tetragonal SnO2 (101)/hexagonal AgCoO2 (0001) by r²SCAN+rVV10 → ideal work of separation 1.90 J/m^2, shortest distance across the interface 2.18 angstrom, interface dipole 1.84 eV
hexagonal V2AlC (0001)/tetragonal MoSi2 (110) by r²SCAN+rVV10 → ideal work of separation 4.98 J/m^2, shortest distance across the interface 2.40 angstrom, contact potential difference (CPD) 0.654 eV